Compound, System, Theory, Remark, Quadrupole coupling constant C_Q of ¹¹⁵In [MHz]
amorphous InGaZnO4, "In atom (bonded to 5 O; to 4 O without the defect; 2.42 Å from the defect) at interstitial H (charge -1; as a hydroxyl; nearest metals In at 2.4 Å, Zn at 2.5 Å, Ga at 2.6 Å, Zn at 2.9 Å and In at 3.0 Å)", HSE06 on r2SCAN geometries, "such values missed their lab check, which had only other elements; a learned potential made the glass; the structure isn't a minimum in HSE06; it may ionize in a larger cell; metals trap two of the electrons, and in HSE06 such forms are almost never as stable as charge +1", -326